WC run on orthorhombic Cu₂ZnO₃ in Pmmn, no. 59, (100) surface, 7.8 Å film finished: ionization energy = 4.85 eV
DFT-LDA run on trigonal NbSn₄S₈Se₂ in P3̄m1, no. 164, Se-site Bi, 1 in 6 (remark: doubtful: the cells may differ in a second way, such as a distortion that only some of them made, so their differences needn't come from the stated change) finished: density of states within about 0.4 eV of the Fermi level = 0.208 states/eV per atom
r2SCAN+D3(BJ) run on Sb2AsS2 in C2/m finished: calculated band gap = 0.33 eV
GGA-PBEsol run on cubic perovskite BaNbO₃ in Pm3̄m, no. 221, Nb-site Zr, 1 in 8 finished: density of states within about 0.4 eV of the Fermi level = 0.261 states/eV per atom
GGA-PBEsol run on hexagonal KCoCl₃ in P6₃/mmc, no. 194, (101̄0) surface, 5.9 Å film finished: surface energy = 0.11 J/m2
r²SCAN run on orthorhombic Sr₂CaP₄ in Fdd2, no. 43, (010) surface, 4.3 Å film finished: electron affinity = 1.59 eV
vdW-DF-C09 run on Mg4Zn3 in P6/mmm, Ag substituting for Mg (14-fold site), 1 in 24 finished: density of states within about 0.4 eV of the Fermi level = 0.310 states/eV per atom
SG4 run on orthorhombic YInO₃ in Pnma, no. 62, (001) surface, 8.2 Å film finished: calculated smallest direct gap = 2.026 eV